Task: estimate the r2SCAN on HSE06 geometries result for Sc_Al–O_N in AlN (charge 0, spin 1/2, about C1 symmetry, nucleus: Al with 3 N at 1.89 to 1.92 Å and 1 O at 1.96 Å, 2.94 Å from the atom with the most spin).
Answer: quadrupole coupling eQVzz/h of ²⁷Al 8.98 MHz and net spin on the atom (in its Voronoi cell) 0.188 electrons